Simulation summary

NaHS (P2_1/m, No. 11) by LDA → calculated smallest direct gap 3.156 eV